Simulation summary

formula, space group, case, functional, remark, result
MoTi3NiSi7, Pmm2, -, PBEsol, -, "near-Fermi-level density of states (DOS, window half-width ≈ 0.4 eV) 0.577 states/eV per atom"
B2Al5As4Bi3, R3m, under 4 GPa, SCAN+rVV10, -, "near-Fermi-level density of states (DOS, window half-width ≈ 0.4 eV) 0.133 states/eV per atom"
V2IrCo, R-3m, -, HSE12s, not the ground state, "near-Fermi-level density of states (DOS, window half-width ≈ 0.4 eV) 0.502 states/eV per atom; spin polarization P close to the Fermi level 14.25 %; maximum local spin moment 1.952 μ_B"
Cs2MoI3Br3, P-3m1, "+2% biaxial strain parallel to (0001), zero out-of-plane strain", r²SCAN, -, "near-Fermi-level density of states (DOS, window half-width ≈ 0.4 eV) 0.492 states/eV per atom; spin polarization P close to the Fermi level 76.00 %; maximum local spin moment 1.908 μ_B; strain energy 2.630 meV per atom; mean in-plane stress σ∥ (positive = tensile) 0.575 GPa"
Ti8AgAuIn6, I4/mmm, -, mBEEF, -, "near-Fermi-level density of states (DOS, window half-width ≈ 0.4 eV) 0.881 states/eV per atom"
In7NAs3Sb3, R3m, -, AM05, -, "near-Fermi-level density of states (DOS, window half-width ≈ 0.4 eV) 0.113 states/eV per atom"
Sn4S4Se3Te, P3m1, -, mBEEF, -, "near-Fermi-level density of states (DOS, window half-width ≈ 0.4 eV) 0.165 states/eV per atom"
NiTi, P31m, under uniaxial strain of +2% in the [0001] direction, r²SCAN, "doubtful: the average over energy may be far from the value at the Fermi level itself, and can even change the other way", "near-Fermi-level density of states (DOS, window half-width ≈ 0.4 eV) 0.908 states/eV per atom"
Bi2Ir2O7 pyrochlore, -, -, r2SCAN-L, -, "near-Fermi-level density of states (DOS, window half-width ≈ 0.4 eV) 0.358 states/eV per atom"
Ti3Ru2Cu, P4/mmm, -, PBEsol, -, "near-Fermi-level density of states (DOS, window half-width ≈ 0.4 eV) 0.681 states/eV per atom"
LaZnHfAs3, P2_1/m, -, r²SCAN, -, "near-Fermi-level density of states (DOS, window half-width ≈ 0.4 eV) 0.113 states/eV per atom"
CoSeS, Pmn2_1, ferromagnetic (110) planes stacked antiferromagnetically, PBEsol, -, "near-Fermi-level density of states (DOS, window half-width ≈ 0.4 eV) 0.745 states/eV per atom; maximum local spin moment 0.000 μ_B; energy difference ΔE relative to the calculation started from ferromagnetic (FM) order 1.27 meV per Co atom"
ZrVPt2Se8, P2/m, -, GAM, -, "near-Fermi-level density of states (DOS, window half-width ≈ 0.4 eV) 0.425 states/eV per atom; spin polarization P close to the Fermi level 45.60 %; maximum local spin moment 1.687 μ_B"
LiVTe2, P-3m1, -, MGGAC, -, "near-Fermi-level density of states (DOS, window half-width ≈ 0.4 eV) 0.587 states/eV per atom"
Mn3GaVSe8, R3m, +0.5% (0001) biaxial strain, PBEsol, doubtful, "near-Fermi-level density of states (DOS, window half-width ≈ 0.4 eV) 0.481 states/eV per atom; spin polarization P close to the Fermi level -24.59 %; maximum local spin moment 2.251 μ_B; strain energy 0.463 meV per atom; mean in-plane stress σ∥ (positive = tensile) 0.575 GPa"
Fe14CoPb, Cmmm, -, r²SCAN, -, "near-Fermi-level density of states (DOS, window half-width ≈ 0.4 eV) 0.535 states/eV per atom; spin polarization P close to the Fermi level -40.98 %; maximum local spin moment 2.699 μ_B"
CoPtNi2Si4, Fmm2, I4mm order with 100% unlike pairs, LAK, -, "near-Fermi-level density of states (DOS, window half-width ≈ 0.4 eV) 0.336 states/eV per atom"
Ba4Li8SnBiAs6, I-42m, -, PBEsol, -, "near-Fermi-level density of states (DOS, window half-width ≈ 0.4 eV) 0.393 states/eV per atom"
FeCo6Ga3, P2_1/m, -, HSE06, -, "near-Fermi-level density of states (DOS, window half-width ≈ 0.4 eV) 0.285 states/eV per atom; spin polarization P close to the Fermi level -15.59 %; maximum local spin moment 3.260 μ_B"
Hf3ZrC2S2, P-6m2, "P-6m2 site ordering, fraction of unlike pairs = 20%", r²SCAN, -, "near-Fermi-level density of states (DOS, window half-width ≈ 0.4 eV) 0.201 states/eV per atom; energy per atom referenced to the P3m1 atomic arrangement -0.048 meV per atom"
Ni6SiGe, R-3m, +1.5% uniaxial strain along [0001], TASK, -, "near-Fermi-level density of states (DOS, window half-width ≈ 0.4 eV) 0.650 states/eV per atom"
NbPt4Se8Te2, P3m1, -, r2SCAN+rVV10, -, "near-Fermi-level density of states (DOS, window half-width ≈ 0.4 eV) 0.310 states/eV per atom"
MnIrZn4, C2/m, under uniaxial strain of +1.5% in the [100] direction, PBEsol, -, "near-Fermi-level density of states (DOS, window half-width ≈ 0.4 eV) 0.360 states/eV per atom; maximum local spin moment 3.519 μ_B; strain energy 1.651 meV per atom; stress along the uniaxial loading direction (positive for tension) 2.613 GPa"
CoNiAgAl3, P4mm, -, TM, -, "near-Fermi-level density of states (DOS, window half-width ≈ 0.4 eV) 0.336 states/eV per atom; spin polarization P close to the Fermi level 12.44 %; maximum local spin moment 0.643 μ_B"